First-principles data

Within r2SCAN, orthorhombic Ca2SnN2 in No. 64 is found to have an interband imaginary permittivity ε″ at 3 eV of 5.6 and an interband imaginary permittivity ε″ at 5 eV of 6.6.
Within r2SCAN, monoclinic Y2PdAu in No. 11 is found to have an elastic shear modulus of 27.5 GPa, an E of 74.8 GPa, a Poisson ratio of 0.36, a D_calc of 8.64 g/cm^3, a B of 88.8 GPa and a universal anisotropy index A^U of 0.34.
Within HSE06, trigonal AgBiTeO6 in No. 163 is found to have a computed minimum direct energy gap of 0.57 eV, a computed fundamental gap including spin–orbit effects of 0.56 eV and a computed lowest direct energy gap with spin–orbit effects of 0.58 eV.
Ca2LaAg2 in P4/mbm was studied in r2SCAN, where its 11 component of the elastic stiffness tensor in Voigt notation equals 60.8 GPa, its 12 component of the elastic stiffness tensor in Voigt notation equals 34.0 GPa, its 13 component of the elastic stiffness tensor in Voigt notation equals 28.8 GPa, its 33 component of the elastic stiffness tensor in Voigt notation equals 45.1 GPa, its 44 component of the elastic stiffness tensor in Voigt notation equals 20.4 GPa and its 66 component of the elastic stiffness tensor in Voigt notation equals 18.1 GPa.
tetragonal Ra3Tc2O7 in No. 139 was studied in r2SCAN, where its effective mass of conduction electrons within the a–b plane equals 0.25 m_e.
triclinic KTcBr5 in No. 2 was studied in r2SCAN+rVV10, where its electron effective mass m* equals 0.98 m_e.
monoclinic Ni4ZnSn in No. 12 was studied in r2SCAN, where its ρλ along the worst axis equals 10.7 ×10⁻¹⁶ Ω m².
SrNiAuGa2 in P4/nmm was studied in r2SCAN, where its Sr-4d N(EF) per eV per Sr atom equals 0.35, its Ni-3d N(EF) per eV per Ni atom equals 0.59, its Au-5d N(EF) per eV per Au atom equals 0.11, its Ga-4s N(EF) per eV per Ga atom equals 0.052 and its Ga-4p N(EF) per eV per Ga atom equals 0.48.
Within r2SCAN+rVV10, rhombohedral Rb3Y3NpSe8 in No. 166 is found to have an effective mass of conduction electrons within the a–b plane of 2.8 m_e.
Ca2FeGaO5 in Pnma was studied in r2SCAN, where its mean Fe spin moment together with the spin it induces in its surroundings equals 4.75 μ_B.
cubic Rb2MnI6 in No. 225 was studied in r2SCAN+U+rVV10, where its N(EF) equals 0.54 per eV per atom.
Within r2SCAN, K2Np2O7 in Imma is found to have a total magnetic moment per atom of 0.00 μ_B/atom.
monoclinic SnVO2 in No. 12 was studied in r2SCAN, where its mean V spin moment together with the spin it induces in its surroundings equals 1.88 μ_B.
Within r2SCAN+rVV10, Gd2AsCl2 in P-3m1 is found to have an enthalpy of formation of -2.19 eV per atom.
BaAu2 in P6/mmm was studied in r2SCAN, where its elastic shear modulus equals 18.2 GPa, its E equals 48.9 GPa, its Poisson ratio equals 0.34, its D_calc equals 10.4 g/cm^3, its B equals 46.6 GPa and its universal anisotropy index A^U equals 0.55.
cubic MoFe4Ru in No. 216 was studied in r2SCAN, where its plasma frequency equals 2.93 eV, its rms Fermi velocity ⟨v_F²⟩^(1/2) equals 2.01 ×10⁵ m/s, its resistivity–mean free path product (ρλ) equals 15.1 ×10⁻¹⁶ Ω m² and its current spin polarization equals 60 %.